the reaction Mo((CH3)3CN)2(N(CH3)2)2* + H* → Mo((CH3)3CN)2(N(CH3)2)* + HN(CH3)2* on Mo(321); harmonic transition-state theory on r2SCAN+rVV10//rev-vdW-DF2 (remark: the same calculation in rev-vdW-DF2 missed its lab check on barriers; only an estimate, as no saddle converged); log10 of the forward rate constant in s⁻¹ (200 °C, per site at unit coverages): -2.5; log10 of the forward rate constant in s⁻¹ (300 °C, per site at unit coverages): 0.0; log10 of the forward rate constant in s⁻¹ (400 °C, per site at unit coverages): 1.8; log10 of the backward rate constant in s⁻¹ (300 °C, per site at unit coverages): -11.3
amorphous InGaZnO4 (cooled at 3 K/ps), Zn atom (bonded to 5 O; 2.83 Å from the defect) at an O vacancy (charge +2; the missing O was bonded to 1 In, 1 Ga and 1 Zn; nearest metals Zn at 2.3 Å, Zn at 2.8 Å, Ga at 3.0 Å, Ga at 3.0 Å and In at 3.2 Å); r2SCAN meta-GGA (remark: such values missed their lab check; a learned potential made the glass); quadrupole coupling C_Q of ⁶⁷Zn: 11.8 MHz; field-gradient asymmetry η: 0.84
freestanding Al2O3 thin film with (001) surfaces and 6 cation layers derived from the bulk θ structure (C2/m), hkl for a 11.8 × 2.9 × 5.6 Å cell, 2×1 in-plane cell, +2 HCl per face per 34 Å²; one-shot HSE06 on r2SCAN+rVV10 orbitals and geometries (remark: not checked against measurements); surface energy (mean of both faces, relative to the crystal and free HCl at 0 K): 0.02 J/m2; energy relative to the bulk α (corundum, R-3c) phase and free HCl at 0 K: 49.2 meV per cation; energy of the crystal that it was cut from relative to the bulk α (corundum, R-3c) phase: 45.1 meV per cation; energy change from the bare film (per HCl taken up, negative if favorable): -2.484 eV
orthorhombic ZrAu4 in Pnma, geometry optimized at the r²SCAN level, axis convention b < a < c; LAK; ballistic conductance per area (across the (001) plane): 0.338 ×10¹⁵ S/m²; ballistic conductance per area (across the (100) plane): 0.316 ×10¹⁵ S/m²; ballistic conductance per area (across the (010) plane): 0.406 ×10¹⁵ S/m²; ballistic conductance per area (across the (110) plane): 0.374 ×10¹⁵ S/m²; ballistic conductance per area (across the (101) plane): 0.316 ×10¹⁵ S/m²; ballistic conductance per area (across the (011) plane): 0.396 ×10¹⁵ S/m²
amorphous 2:2:1 indium-gallium-zinc oxide, H atom (neighbours Ga at 1.75 Å (which has 4 O), Zn at 1.85 Å (4 O), In at 2.04 Å (5 O); nearest O at 2.40 and 2.49 Å) at interstitial H (charge -1; as H on metal; nearest metals Ga at 1.8 Å, Zn at 1.9 Å, In at 2.0 Å, Ga at 3.3 Å and Zn at 3.7 Å); HSE06 on r2SCAN geometries (remark: such values missed their lab check, which had only other elements; a learned potential made the glass; usually not the lowest form at this charge); quadrupole coupling C_Q of ²H: -0.035 MHz; field-gradient asymmetry η: 0.53
bare monoclinic HfO2(-111), reaction HfCp(NMe2)3 → Hf(C5H5)(NMe2)2* + NMe2* (dissociative adsorption), 1.31 nm² cell; rev-vdW-DF2//r2SCAN+rVV10 (remark: r2SCAN+rVV10 missed its lab check on barriers; a higher saddle may lie on the way; a more strongly bound state lies off this path; the saddle covers only a later part of the step; the saddle may be that of another motion); activation barrier (from the adsorbed state): 0.72 eV; overall barrier (largest rise from any state to a later one): 0.72 eV
α-quartz SiO2(0001) at a coverage of 9.7 F nm⁻², etch step (*O)2SiF2 + COF2(g) → (*O)SiF3 + *OCOF (COF2 breaking the Si-O back bond), simulation cell of 1.44 nm²; RPBE//r2SCAN+rVV10 (remark: not checked against measurements); adsorption energy before reaction (negative if bound): 0.11 eV; reaction energy (from the separated reactants to the product): 1.49 eV; reaction energy (from the separated reactants to the product, at the best site found): 1.45 eV
(N2)_i in amorphous In–Ga–Zn–O (In:Ga:Zn = 2:1:2), void-adjacent sites (mean), Fermi energy at the CB minimum, w.r.t. N2 gas; HSE06 hybrid DFT (remark: a learned potential made the glass; not checked against measurements; without dispersion); formation energy (charge 0): 1.26 eV
gas-phase dissociative electron attachment e⁻ + SiMe3I → SiMe2I + CH3⁻; CCSD(T)//ωB97X-D3(BJ) (remark: not checked against measurements); thermochemical threshold energy at 0 K: 3.82 eV
Pb:ZrO2 in the antipolar Pbca phase, 9.38 cation% Pb, with compensating V_O on 4.69% of O sites, zero stress, one Zr29Pb3O61 special quasirandom structure (SQS); DFT (PBEsol) (remark: not checked against measurements); shortest edge of the pseudocubic cell: 5.007 Å; middle edge of the pseudocubic cell: 5.144 Å; longest edge of the pseudocubic cell: 5.288 Å
acid dissociation equilibrium [Ru(NH2OH)(H2O)5]³⁺ ⇌ [Ru(NH2OH)(OH)(H2O)4]²⁺ + H⁺ in water, ligand, in any protonation state: hydroxylamine; ωB97M-V/SMD//B3LYP-D4 with no outer waters and a literature proton hydration energy (remark: this method missed its lab check; the method's mean absolute error on like measurements is 4.1 log units); pKa at 25 °C: -6.4; standard Gibbs energy of reaction at 25 °C: -36.6 kJ/mol
bare copper(111), bis(ethylcyclopentadienyl)ruthenium adsorbed on a full inhibitor layer of pyridine (bound by pyridine → C5H4N* + ½ H2; 4.7 per nm²), less one molecule per cell,, A = 1.48 nm² per cell; transition-state theory on optB88-vdW//r2SCAN+rVV10 (remark: not checked against measurements; with estimated vibrations); Arrhenius activation energy of molecular desorption (250 °C): 1.01 eV; log10 of the rate constant of molecular desorption in s⁻¹ (150 °C): 6.2; log10 of the rate constant of molecular desorption in s⁻¹ (250 °C): 8.5; log10 of the rate constant of molecular desorption in s⁻¹ (350 °C): 10.1
Si(100)-(2×1), with one H on each dimer atom, reaction Si-H* + HfCpCl3 → Si-Cl* + HfH(C5H5)Cl2 (HfCpCl3 = trichloro(cyclopentadienyl)hafnium), 1.18 nm² cell, gas at 10 Pa; transition-state theory on ωB97M-V//r2SCAN+rVV10 (remark: r2SCAN+rVV10 missed its lab check on sticking probabilities); log10 of the net rate per site in s⁻¹, ignoring competing reactions (150 °C): -10.0; log10 of the net rate per site in s⁻¹, ignoring competing reactions (250 °C): -8.4; log10 of the net rate per site in s⁻¹, ignoring competing reactions (350 °C): -7.4; log10 of the net rate per site in s⁻¹, ignoring competing reactions (450 °C): -6.5
a-Si2N2O with mixed termination (1.7 NH2 + 3.4 OH + 3.4 NH per nm²), reaction N-H* + Si3H8 → N-SiH2(SiH3)* + SiH4, supercell area 1.18 nm², p_gas = 10 Pa; transition-state theory on ωB97M-V//r2SCAN+rVV10 (remark: r2SCAN+rVV10 missed its lab check on sticking probabilities; its edge-sharing tetrahedra may be unusually reactive; one patch of a glass that a learned potential made; the slab has a lower form; with estimated vibrations); log10 of the net rate per site in s⁻¹, ignoring competing reactions (150 °C): -14.7; log10 of the net rate per site in s⁻¹, ignoring competing reactions (250 °C): -12.2; log10 of the net rate per site in s⁻¹, ignoring competing reactions (350 °C): -10.4; log10 of the net rate per site in s⁻¹, ignoring competing reactions (450 °C): -9.1
substitutional Pd at the Ti site 1.8 Å below the Si-terminated C54-TiSi2(111) surface, indexed with a < b < c; BEEF-vdW on rescaled rev-vdW-DF2 geometries (remark: the same calculation in rev-vdW-DF2 missed its lab check on pure metals; the clean surface is partly reconstructed); substitution energy (Pd taken from solid Pd, Ti returned to solid Ti): 1.29 eV; segregation energy (from the like site 4.7 Å deep, negative if this site is favored): -0.40 eV
bare monoclinic ZrO2(-111), ordered monolayer of the amine C12H27N (R-NH2 → RNH2*, R = dodecyl), 2.25 molecules per nm², 1 per cell; rev-vdW-DF2 (remark: this kind of calculation missed its lab check; such changes were mostly too negative); change in work function on coating (the step in the vacuum level, with no band bending): -1.34 eV